Simulation summary

InSbPAs (Pmm2), on the lattice of InGaPAs | DFT (PBEsol) | mean density of states in a window of roughly ±0.2 eV centred on E_F: 0.474 states/eV per atom | average v_F: 5.672 10⁵ m/s
PtPd3Ge2Si2 (Pm), pressure: 4 GPa | DFT-LDA | mean density of states in a window of roughly ±0.2 eV centred on E_F: 0.242 states/eV per atom
Sn2CGe (R3m) | DFT (PBEsol) | mean density of states in a window of roughly ±0.2 eV centred on E_F: 0.164 states/eV per atom
TiNiGe2 (Pmn21), -2.25% biaxial strain in (001), no Poisson relaxation | DFT-LDA | mean density of states in a window of roughly ±0.2 eV centred on E_F: 0.354 states/eV per atom | strain energy per atom: 14.12 meV per atom | average in-plane stress (σ_xx + σ_yy)/2 (tensile > 0): -8.030 GPa